Calculations on a film of V (110) on anti-anatase-type Mo₂N (001) with r2SCAN+rVV10 (remark: this method failed its lab check) yield a work of separation W_sep of 5.03 J/m^2, an adhesion work (no more than twice the surface energy of the metal) of 5.03 J/m^2 and a contact angle of 44 degrees.
Calculations on the tetragonal Sr₃Ti₂O₇ (001)/monoclinic Bi₂Se₃O₁₀ (100) interface with r2SCAN+rVV10 yield a work of separation W_sep of 1.02 J/m^2, a shortest distance across the interface of 1.75 angstrom and an interfacial dipole energy of -3.36 eV.
Calculations on Rh(111) on Si-ended W5Si3(110) (W5Si3 structure) with r2SCAN+rVV10 (remark: this method failed its lab check) yield a work of separation W_sep of 4.77 J/m^2, an adhesion work (no more than twice the surface energy of the metal) of 4.77 J/m^2 and a contact angle of 38 degrees.
With r2SCAN+rVV10, we obtain for the cubic SnF₃ (100)/cubic AlSb (100) interface a work of separation W_sep of 1.15 J/m^2, a shortest distance across the interface of 1.74 angstrom and an interfacial dipole energy of 0.07 eV.
Calculations on the hexagonal Al₅C₃N (0001)/orthorhombic Tl₂BeF₄ (100) interface with r2SCAN+rVV10 yield a work of separation W_sep of 0.58 J/m^2, a shortest distance across the interface of 1.90 angstrom and an interfacial dipole energy of 0.84 eV.
With r2SCAN+rVV10, we obtain for the hexagonal Sc₅Si₃ (101̄0)/cubic SrTiO₃ (100) interface (remark: this method failed a lab check: work of separation) a work of separation W_sep of 2.70 J/m^2.
Calculations on the orthorhombic BaPdS₂ (010)/orthorhombic Ca₃SiO (110) interface with r2SCAN+rVV10 yield a work of separation W_sep of 1.00 J/m^2, a shortest distance across the interface of 2.70 angstrom and an interfacial dipole energy of 0.19 eV.
Calculations on the cubic GaSb (111)A/rhombohedral Bi₄Te₃ (101̄4) interface with r2SCAN+rVV10 yield a work of separation W_sep of 0.86 J/m^2, a shortest distance across the interface of 2.71 angstrom and an interfacial dipole energy of 0.21 eV.
With r2SCAN+rVV10, we obtain for P6322 Ni3N(10-11) on Pnma PtSi(011) a work of separation W_sep of 3.95 J/m^2, a shortest distance across the interface of 2.20 angstrom and a ΔΦ (Ni₃N relative to PtSi) of -0.59 eV.
Calculations on the orthorhombic PtGeSe (010)/cubic SrO (100) interface with r2SCAN+rVV10 yield a work of separation W_sep of 0.43 J/m^2, a shortest distance across the interface of 3.34 angstrom and an interfacial dipole energy of 1.06 eV.
With r2SCAN+rVV10, we obtain for the cubic ZnTe (110)/tetragonal CdZnTe₂ (100) [zincblende (110)] interface, fit 2 an ideal work of separation of 0.82 J/m^2, a minimum film–substrate interatomic distance of 2.65 angstrom and a dipole at the interface of 0.05 eV.
Calculations on the cubic ZrIr₃ (110)/tetragonal CuGaS₂ (101) interface with r2SCAN+rVV10 (remark: this method failed a lab check: work of separation) yield a work of separation W_sep of 2.33 J/m^2.
Calculations on the trigonal HfS₂ (0001)/rhombohedral Ba₃Nb₂O₈ (0001) interface with r2SCAN+rVV10 yield a work of separation W_sep of 0.33 J/m^2, a shortest distance across the interface of 3.46 angstrom and an interfacial dipole energy of 0.98 eV.
With r2SCAN+rVV10, we obtain for F-43m TiNiSn(100) on I4/mmm Ba2ZrO4(001) a work of separation W_sep of 1.32 J/m^2, a shortest distance across the interface of 1.84 angstrom and an interfacial dipole energy of 2.12 eV.
Calculations on the cubic SrO (100)/tetragonal BaTiO₃ (100) interface with r2SCAN+rVV10 yield a work of separation W_sep of 1.16 J/m^2, a shortest distance across the interface of 1.88 angstrom and an interfacial dipole energy of -2.61 eV.
Calculations on the orthorhombic CoB (210)/TiSi₂ (010) (Cmcm) interface with r2SCAN+rVV10 yield a work of separation W_sep of 3.95 J/m^2, a shortest distance across the interface of 2.15 angstrom and a ΔΦ (CoB relative to TiSi₂) of 1.71 eV.
With r2SCAN+rVV10, we obtain for P4/nmm SnO(001) on P63mc InN(11-20) a work of separation W_sep of 0.63 J/m^2, a shortest distance across the interface of 2.19 angstrom and an interfacial dipole energy of -0.47 eV.
With r2SCAN+rVV10, we obtain for the monoclinic La₂Si₂O₇ (011)/orthorhombic ZnSiN₂ (010) interface a work of separation W_sep of 1.22 J/m^2, a shortest distance across the interface of 1.90 angstrom and an interfacial dipole energy of -3.00 eV.
With r2SCAN+rVV10, we obtain for P21/c MoO2(10-1) on P63/mmc SrCuAs(10-10) (remark: this method failed a lab check: work of separation) a work of separation W_sep of 1.40 J/m^2.
With r2SCAN+rVV10, we obtain for a film of Pb (111) on calcium hexaboride-type LaB₆ (111) a work of separation W_sep of 0.77 J/m^2, an adhesion work (no more than twice the surface energy of the metal) of 0.77 J/m^2, a contact angle of 49 degrees and an interfacial separation of 2.58 angstrom.
Calculations on the hexagonal Ti₅Si₃ (101̄0)/cubic ScNiSb (110) interface with r2SCAN+rVV10 (remark: this method failed a lab check: work of separation) yield a work of separation W_sep of 2.96 J/m^2.
With r2SCAN+rVV10, we obtain for I4/mmm Mn3Ga(001) on Fm-3m MgSe(100) (remark: this method failed a lab check: work of separation) a work of separation W_sep of 1.18 J/m^2.
Calculations on a film of CoAl (110) on Ta-terminated TaN (0001) (ε-TaN type) with r2SCAN+rVV10 yield a work of separation W_sep of 5.23 J/m^2, an adhesion work (no more than twice the surface energy of the metal) of 5.23 J/m^2, a contact angle of 17 degrees and an interfacial separation of 2.05 angstrom.
Calculations on the cubic Lu₂Ti₂O₇ (100)/orthorhombic ZrO₂ (100) interface with r2SCAN+rVV10 yield a work of separation W_sep of 2.05 J/m^2, a shortest distance across the interface of 1.99 angstrom and an interfacial dipole energy of -0.18 eV.